At the r2SCAN meta-GGA level, an O atom (bonded to 3 In; 1.84 Å from the defect) at interstitial H (charge +1; as a hydroxyl; nearest metals In at 2.7 Å, In at 2.7 Å, In at 2.8 Å, In at 3.1 Å and In at 3.3 Å) in amorphous In2O3 (remark: not checked against measurements; a learned potential made the glass; includes a lasting rearrangement of the glass; without the cell's charged background, about 0.2 eV higher per unit of positive charge; with the core hole its sign may differ) shows a ΔE$_B$(O 1s, initial state) with respect to the pristine-film O average of -0.36 eV and an O 1s binding energy shift in the initial-state approximation, relative to the same atom without the defect of 0.19 eV.
According to r2SCAN meta-GGA, an O atom (bonded to 3 In and 1 Zn; 2.79 Å from the defect) at an O vacancy (charge 0; the missing O was bonded to 3 In and 1 Zn; nearest metals In at 2.0 Å, In at 2.4 Å, Zn at 2.6 Å, In at 2.8 Å and Zn at 3.4 Å) in amorphous In-Zn oxide (In:Zn = 1:1) (remark: not checked against measurements; a learned potential made the glass; with the core hole its sign may differ) has a ΔE$_B$(O 1s, initial state) with respect to the pristine-film O average of 0.74 eV and an O 1s binding energy shift in the initial-state approximation, relative to the same atom without the defect of -0.09 eV.
According to r2SCAN meta-GGA, an O atom (bonded to 1 In, 1 Ga and 2 Zn; 3.87 Å from the defect) at interstitial H (charge -1; as H on metal; nearest metals Zn at 1.7 Å, In at 1.9 Å, Zn at 2.7 Å, Ga at 2.9 Å and Zn at 3.4 Å) in non-crystalline In–Ga–Zn oxide with [In]:[Ga]:[Zn] = 1:1:2 (remark: not checked against measurements; a learned potential made the glass; usually not the lowest form at this charge; includes a lasting rearrangement of the glass; without the cell's charged background, about 0.2 eV higher per unit of positive charge; with the core hole its sign may differ) has a ΔE$_B$(O 1s, initial state) with respect to the pristine-film O average of -0.16 eV and an O 1s binding energy shift in the initial-state approximation, relative to the same atom without the defect of 0.09 eV.
At the r2SCAN meta-GGA level, an O atom (bonded to 1 In, 1 Ga and 1 Zn; 2.98 Å from the defect) at an O vacancy holding two H (charge +2; as one H on metal and a hydroxyl; the missing O was bonded to 2 In, 1 Ga and 1 Zn; nearest metals Zn at 2.0 Å, Ga at 2.1 Å, In at 2.6 Å, In at 2.7 Å and Ga at 3.3 Å) in low-density a-InGaZnO$_4$ (ρ = 4.75 g/cm³) (remark: not checked against measurements; a learned potential made the glass; without the cell's charged background, about 0.2 eV higher per unit of positive charge; with the core hole its sign may differ) shows a ΔE$_B$(O 1s, initial state) with respect to the pristine-film O average of 0.10 eV and an O 1s binding energy shift in the initial-state approximation, relative to the same atom without the defect of 0.25 eV.
According to r2SCAN meta-GGA, an O atom (bonded to 2 In and 2 Zn; 3.13 Å from the defect) at an O vacancy holding one H (charge +1; as H on metal; the missing O was bonded to 2 In and 1 Ga; nearest metals Ga at 1.7 Å, In at 2.2 Å, In at 2.3 Å, Zn at 2.7 Å and Zn at 3.5 Å) in non-crystalline In–Ga–Zn oxide with [In]:[Ga]:[Zn] = 4:2:3 (remark: not checked against measurements; a learned potential made the glass; without the cell's charged background, about 0.2 eV higher per unit of positive charge; with the core hole its sign may differ) has a ΔE$_B$(O 1s, initial state) with respect to the pristine-film O average of -0.12 eV and an O 1s binding energy shift in the initial-state approximation, relative to the same atom without the defect of 0.21 eV.
According to r2SCAN meta-GGA, an O atom (bonded to 1 In, 1 Ga and 1 Zn; 3.80 Å from the defect) at interstitial H (charge -1; as H on metal; nearest metals Ga at 1.7 Å, Ga at 1.7 Å, Ga at 2.8 Å, Ga at 3.1 Å and Zn at 3.3 Å) in non-crystalline In–Ga–Zn oxide with [In]:[Ga]:[Zn] = 2:1:1 (remark: not checked against measurements; a learned potential made the glass; usually not the lowest form at this charge; without the cell's charged background, about 0.2 eV higher per unit of positive charge; with the core hole its sign may differ) has a ΔE$_B$(O 1s, initial state) with respect to the pristine-film O average of -0.04 eV and an O 1s binding energy shift in the initial-state approximation, relative to the same atom without the defect of 0.00 eV.
According to r2SCAN meta-GGA, an O atom (bonded to 3 In; 3.63 Å from the defect) at an O vacancy holding two H (charge 0; as two H on metals; the missing O was bonded to 1 In, 1 Ga and 2 Zn; nearest metals Zn at 2.0 Å, Zn at 2.0 Å, Ga at 2.5 Å, In at 2.8 Å and Zn at 3.1 Å) in amorphous In-Ga-Zn oxide (In:Ga:Zn = 2:1:2) (remark: not checked against measurements; a learned potential made the glass; includes a lasting rearrangement of the glass; with the core hole its sign may differ) has a ΔE$_B$(O 1s, initial state) with respect to the pristine-film O average of -0.32 eV and an O 1s binding energy shift in the initial-state approximation, relative to the same atom without the defect of 0.07 eV.
According to r2SCAN meta-GGA, an O atom (bonded to 2 Ga and 1 Zn; 3.23 Å from the defect) at interstitial H (charge -1; as H on metal; nearest metals Zn at 1.6 Å, Ga at 1.8 Å, Zn at 2.8 Å, Zn at 2.9 Å and Ga at 2.9 Å) in amorphous In-Ga-Zn oxide (In:Ga:Zn = 1:3:2) (remark: not checked against measurements; a learned potential made the glass; usually not the lowest form at this charge; without the cell's charged background, about 0.2 eV higher per unit of positive charge; with the core hole its sign may differ) has a ΔE$_B$(O 1s, initial state) with respect to the pristine-film O average of -0.12 eV and an O 1s binding energy shift in the initial-state approximation, relative to the same atom without the defect of -0.07 eV.
At the r2SCAN meta-GGA level, an O atom (bonded to 2 In and 2 Ga; 2.63 Å from the defect) at interstitial H (charge -1; as a hydroxyl; nearest metals In at 2.6 Å, In at 2.6 Å, In at 2.7 Å, Ga at 2.8 Å and Ga at 2.9 Å) in amorphous In-Ga oxide (In:Ga = 3:1) (remark: not checked against measurements; a learned potential made the glass; it may ionize in a larger cell; metals trap two of the electrons, and in HSE06 such forms are almost never as stable as charge +1; without the cell's charged background, about 0.2 eV higher per unit of positive charge; with the core hole its sign may differ) shows a ΔE$_B$(O 1s, initial state) with respect to the pristine-film O average of 0.82 eV and an O 1s binding energy shift in the initial-state approximation, relative to the same atom without the defect of 0.10 eV.
At the r2SCAN meta-GGA level, an O atom (bonded to 2 In, 1 Ga and 1 Zn; 3.51 Å from the defect) at interstitial H (charge +1; as a hydroxyl; nearest metals Ga at 2.4 Å, Zn at 2.7 Å, Zn at 2.8 Å, Zn at 2.9 Å and Ga at 3.0 Å) in amorphous In-Ga-Zn oxide (In:Ga:Zn = 3:1:1) (remark: not checked against measurements; a learned potential made the glass; without the cell's charged background, about 0.2 eV higher per unit of positive charge; with the core hole its sign may differ) shows a ΔE$_B$(O 1s, initial state) with respect to the pristine-film O average of -0.29 eV and an O 1s binding energy shift in the initial-state approximation, relative to the same atom without the defect of 0.12 eV.
At the r2SCAN meta-GGA level, an O atom (bonded to 2 Ga and 1 Zn; 3.02 Å from the defect) at an O vacancy holding one H (charge +1; as H on metal; the missing O was bonded to 3 Ga; nearest metals Ga at 1.7 Å, Ga at 2.7 Å, Zn at 3.2 Å, Ga at 3.3 Å and Zn at 3.5 Å) in amorphous In-Ga-Zn oxide (In:Ga:Zn = 1:2:1) (remark: not checked against measurements; a learned potential made the glass; without the cell's charged background, about 0.2 eV higher per unit of positive charge; with the core hole its sign may differ) shows a ΔE$_B$(O 1s, initial state) with respect to the pristine-film O average of -0.60 eV and an O 1s binding energy shift in the initial-state approximation, relative to the same atom without the defect of -0.05 eV.
According to r2SCAN meta-GGA, an O atom (bonded to 3 In and 1 Ga; 2.95 Å from the defect) at an O vacancy holding one H (charge +1; as H on metal; the missing O was bonded to 3 In; nearest metals In at 2.0 Å, In at 2.0 Å, In at 2.2 Å, Ga at 3.5 Å and Zn at 3.7 Å) in non-crystalline In–Ga–Zn oxide with [In]:[Ga]:[Zn] = 3:1:2 (remark: not checked against measurements; a learned potential made the glass; without the cell's charged background, about 0.2 eV higher per unit of positive charge; with the core hole its sign may differ) has a ΔE$_B$(O 1s, initial state) with respect to the pristine-film O average of 0.81 eV and an O 1s binding energy shift in the initial-state approximation, relative to the same atom without the defect of 0.24 eV.